HSE06 gives the N-Mg pair (NO–MgSi) in α-quartz silica (P3221) (charge +1, spin 1, about C1 symmetry, nucleus: Mg with 4 O at 1.84 to 2.19 Å, part of the defect, 3.49 Å from the atom with the most spin) a C_Q(²⁵Mg) of 22.3 MHz, an EFG asymmetry parameter η of 0.78 and an atomic spin population (Voronoi partitioning) of 0.000 electrons.
r2SCAN+rVV10 gives the etch step *MoBr2 + *Br → MoBr3(g) (the Mo is an adatom, and takes Br from the terrace) on Mo(110) bearing 3.6 terrace Br per nm² (1.12 nm^2 surface supercell) (remark: not checked against measurements; other bonds change too; the open-shell product is less sure) a ΔE_rxn (to separated products) of 6.35 eV, a desorption energy of the product molecule of 5.93 eV and a product desorption energy from the most stable adsorption geometry found of 6.01 eV.